First-principles data

crystal & system & method & remark & Fermi contact term for ⁶⁹Ga [MHz] & anisotropic part (A∥ − a$_{iso}$)/2 of the ⁶⁹Ga hyperfine interaction [MHz] \\
\hline
wurtzite GaN & palladium dopant on a gallium site, charge 0, spin 3/2, about C3v symmetry, nucleus: Ga with 4 N at 1.95 to 1.96 Å, 5.18 Å from the atom with the most spin & DD-PBE0 on HSE06 geometries & the isotropic part lacks core polarization & -1.68 & 0.14 \\